Sn4Ge3 (P1), neutral Ge vacancy (site 5 of 6), 28-atom cell / DFT-r2SCAN / greatest distance moved by any host atom: 2.201 Å
orthorhombic Al8 Ir2 Mo1 (Immm) / r²SCAN+rVV10 / electronic density of states near the Fermi level (within about 0.4 eV): 0.234 states/eV per atom